{"formula": "gas-phase reaction NH3 + Si(OH)(OSiH3)3 → H2O + Si(NH2)(OSiH3)3", "case": "second reactant: a molecular model of a lone silanol; surface modeled: silica", "xc": "r²SCAN-D4//ωB97X-D3(BJ)", "remark": "not checked against measurements", "enthalpy change of the reaction at 298 K [kJ mol⁻¹]": 45.5}
{"formula": "gas-phase reaction CF2CO → CF2 + CO", "xc": "ωB97M-V//PBE0-D3(BJ)", "remark": "not checked against measurements", "reaction enthalpy ΔrH at T = 298 K [kJ mol⁻¹]": 2.5}
{"formula": "the gas-phase silylation TaI5 + SiH4 → Ta(SiH3)I4 + HI", "xc": "PBE0-D3(BJ)//ωB97X-D3(BJ)", "remark": "not checked against measurements", "enthalpy change of the reaction at 298 K [kJ mol⁻¹]": 94.2}
{"formula": "gas-phase oxidative-addition pathway from RhCl(CO) + NH₃ to RhH(NH₂)Cl(CO)", "xc": "CCSD(T)//ωB97X-D3(BJ)", "remark": "the same calculation in ωB97M-V missed its lab check on transition metals' reaction enthalpies", "enthalpy change of the reaction at 298 K [kJ mol⁻¹]": -40.5}